* bond cleavage in SiH3N(CH3)2* giving SiH2N(CH3)2* + H* on Si-terminated C54-TiSi2(111) after preadsorption of 8.8 Br atoms nm⁻², 1.36 nm² of surface per periodic cell: harmonic transition-state theory on optB88-vdW//rev-vdW-DF2 (remark: the same calculation in rev-vdW-DF2 missed its lab check on clean surfaces' barriers; the surface itself rearranges; an adsorbed state may be short-lived; it may split as it lands; the layer has a lower arrangement that the search missed; the search may have missed a lower arrangement of the layer; may include a further rebuilding of the surface; the layer is metastable; may be too fast, as any rise to the separated fragments isn't counted) lg(k_fwd/s⁻¹) at 200 °C -3.8, lg(k_fwd/s⁻¹) at 300 °C -1.1, lg(k_fwd/s⁻¹) at 400 °C 0.8
* Cl loss from SiClF3* to give SiF3* and Cl* on the Si-terminated (210) facet of HfSi (axis convention b < c < a): harmonic transition-state theory on optB88-vdW//rev-vdW-DF2 (remark: the same calculation in rev-vdW-DF2 missed its lab check on barriers) lg(k_fwd/s⁻¹) at 200 °C 10.2, lg(k_fwd/s⁻¹) at 300 °C 10.5, lg(k_fwd/s⁻¹) at 400 °C 10.8, log10 of the reverse rate constant in s⁻¹ at 300 °C, per site at unit coverages -2.3, log10 γ at 300 °C, γ = reaction probability per gas-surface collision -1.2
* surface dissociation step Hf(NH2)Br2* + * → Hf(NH2)Br* + Br* on Hf/N-terminated HfN(100): harmonic transition-state theory on RPBE//rev-vdW-DF2 lg(k_fwd/s⁻¹) at 200 °C 10.3, lg(k_fwd/s⁻¹) at 300 °C 10.7, lg(k_fwd/s⁻¹) at 400 °C 10.9, log10 of the reverse rate constant in s⁻¹ at 300 °C, per site at unit coverages 8.3
* reaction Ru(PhEt)(chd)* → Ru(chd)* + PhEt* on Ru(10-11), PhEt: ethylbenzene, chd: 1,3-cyclohexadiene: harmonic transition-state theory on RPBE//rev-vdW-DF2 (remark: an adsorbed state has a lower form, perhaps behind a barrier; the path may rise further; only an estimate, as no saddle converged) lg(k_fwd/s⁻¹) at 200 °C 1.9, lg(k_fwd/s⁻¹) at 300 °C 3.8, lg(k_fwd/s⁻¹) at 400 °C 5.2
* dissociation of adsorbed Ti(CH3)Cl3 into Ti(CH3)Cl2* and Cl* on Al-terminated Al3Ti(110) bearing 3.6 CH3CH(CH2)CH3 per nm², 1.4 nm² of surface per periodic cell: harmonic transition-state theory on optB88-vdW//rev-vdW-DF2 (remark: the same calculation in rev-vdW-DF2 missed its lab check on clean surfaces' barriers; the barrier may be too high, as the path starts above the reactants' lowest state; DFT didn't follow the whole path; may be too fast, as any rise to the separated fragments isn't counted) lg(k_fwd/s⁻¹) at 200 °C 0.0, lg(k_fwd/s⁻¹) at 300 °C 2.0, lg(k_fwd/s⁻¹) at 400 °C 3.4, base-10 logarithm of the reaction probability per incident gas molecule at 300 °C, if not blocked by the layer -7.9
* the reaction Ni(iPr-dad)2* → Ni(iPr-dad)* + iPr-dad* on Ni/Si-terminated NiSi(111) precovered with 3.9 CH3 per nm², 1.54 nm² cell, iPr-dad: 1,4-diisopropyl-1,4-diazabutadiene: harmonic transition-state theory on RPBE//rev-vdW-DF2 (remark: DFT didn't follow the whole path; may be too fast, as any rise to the separated fragments isn't counted; the reactant is unbound in this method, so this means little) lg(k_fwd/s⁻¹) at 200 °C -18.9, lg(k_fwd/s⁻¹) at 300 °C -13.5, lg(k_fwd/s⁻¹) at 400 °C -9.7
* reaction Ir(MeCp)(cod)* + O* → Ir(cyclo[C(CH2)CHCHCHCH])(cod)* + OH* on Ir(111) precovered with 5.0 O per nm², 1.61 nm² cell, cod: 1,5-cyclooctadiene: harmonic transition-state theory on RPBE//rev-vdW-DF2 (remark: may be too fast, as any rise to the separated fragments isn't counted) log10(kf/s⁻¹) at 200 °C, per site at unit coverages -0.6, log10(kf/s⁻¹) at 300 °C, per site at unit coverages 1.7, log10(kf/s⁻¹) at 400 °C, per site at unit coverages 3.4
* reaction Sc(acac)3* → Sc(CH3C(O)CHC(CH2)O)(acac)2* + H* on Al/Sc-terminated Al3Sc(111) precovered with 4.9 CH3 per nm², 2.03 nm² cell, acac: acetylacetonate: harmonic transition-state theory on rev-vdW-DF2 (remark: this method missed its lab check on clean surfaces' barriers; may be too fast, as any rise to the separated fragments isn't counted) lg(k_fwd/s⁻¹) at 200 °C 2.8, lg(k_fwd/s⁻¹) at 300 °C 4.6, lg(k_fwd/s⁻¹) at 400 °C 5.9
* the reaction Pt(Cp)* + O* → Pt(cyclo[CCHCHCHCH])* + OH* on Pt(111): harmonic transition-state theory on r2SCAN+rVV10//rev-vdW-DF2 (remark: the same calculation in rev-vdW-DF2 missed its lab check on barriers) log10(kf/s⁻¹) at 200 °C, per site at unit coverages 0.7, log10(kf/s⁻¹) at 300 °C, per site at unit coverages 2.6, log10(kf/s⁻¹) at 400 °C, per site at unit coverages 4.0
* Cl loss from adsorbed Al(CH3)2Cl to give Al(CH3)2* and Cl* on the Al/Ni termination of NiAl(110) after preadsorption of 7.5 CH3/nm², 0.94 nm² of surface per periodic cell: harmonic transition-state theory on r2SCAN+rVV10//rev-vdW-DF2 (remark: the same calculation in rev-vdW-DF2 missed its lab check on clean surfaces' barriers; an adsorbed state may be short-lived; the layer has a lower arrangement that the search missed; the barrier may be far too high, as the path may not begin at the reactant's lowest pose; the layer rearranges into a higher form than its reference, and a lower one may exist) lg(k_fwd/s⁻¹) at 200 °C 1.3, lg(k_fwd/s⁻¹) at 300 °C 2.8, lg(k_fwd/s⁻¹) at 400 °C 3.9
* reaction Zr(CH3O)(MeCp)(CH3)* → Zr(MeCp)(CH3)* + CH3O* on Si-terminated ZrSi2(021) (axes c < a < b): harmonic transition-state theory on rev-vdW-DF2 (remark: this method missed its lab check on barriers) lg(k_fwd/s⁻¹) at 200 °C 5.2, lg(k_fwd/s⁻¹) at 300 °C 6.6, lg(k_fwd/s⁻¹) at 400 °C 7.6, log10 of the reverse rate constant in s⁻¹ at 300 °C, per site at unit coverages 4.1
* splitting of chemisorbed COOH into adsorbed CO2 and a hydrogen adatom on Al-terminated Ni2Al3(10-11): harmonic transition-state theory on rev-vdW-DF2 (remark: this method missed its lab check on barriers) lg(k_fwd/s⁻¹) at 200 °C 4.4, lg(k_fwd/s⁻¹) at 300 °C 5.8, lg(k_fwd/s⁻¹) at 400 °C 6.8, log10 of the reverse rate constant in s⁻¹ at 300 °C, per site at unit coverages -2.3